Q: What does RPBE on r2SCAN+rVV10 geometries give for a shorted capacitor of polar (Pca21) Hf0.5Zr0.5O2 (001) between Ti-ended TiN(111) electrodes (8 cation planes thick, ordered alloy, rock-salt TiN strained to fit the film, single domain, polarization counted from cubic fluorite, with Al in place of all the outermost cations and 1/2 O removed for each outermost cation at its top interface, polarized toward the top interface) (remark: not checked against measurements; an interface reacted)?
A: The electric field across the film thickness (negative when opposing the polarisation) is -1.5 MV/cm.